Calculated properties

1. Rb2Ba(CO3)2 (No. 166): r²SCAN's bands and phonons, by Fröhlich's formula Fröhlich parameter max(α_e, α_h) with r²SCAN phonons 10.4
2. Mg3HgTe4 (P-43m): r²SCAN's bands and phonons, by Fröhlich's formula Fröhlich parameter max(α_e, α_h) with r²SCAN phonons 1.6
3. layered LiNbO2: r²SCAN's bands and phonons, by Fröhlich's formula Fröhlich parameter max(α_e, α_h) with r²SCAN phonons 1.4
4. chalcopyrite MgSiP2: r²SCAN's bands and phonons, by Fröhlich's formula Fröhlich parameter max(α_e, α_h) with r²SCAN phonons 0.3